Calculations on the 2D heterostructure MoS2/HfNBr with r²SCAN+rVV10 with HSE06 band edges (remark: this method failed a lab check: barrier for holes) yield a valence-band edge of the bottom layer above that of the top layer of -0.754 eV. Calculations on the 2D heterostructure HfNBr/ZrNCl with r²SCAN+rVV10 with HSE06 band edges (remark: this method failed a lab check: barrier for holes) yield a valence-band edge of the bottom layer above that of the top layer of -0.433 eV.